[MS-B86bl] Ba₈Ca [I4/mmm, no. 139], (101) surface, 11.2 Å film: vacuum work function = 2.06 eV